{"compound": "L10 CoNi", "space_group": "P4/mmm", "system": "(110) surface, 6.9 Å film", "method": "DFT (PBEsol)", "workfunction [eV]": 4.83}
{"compound": "InPt2Mg", "system": "slab cut parallel to the (100) plane, about 8 Å thick ({110} on the underlying tetragonal axes), with Cd for the outermost In", "method": "DFT (r2SCAN)", "workfunction [eV]": 4.24}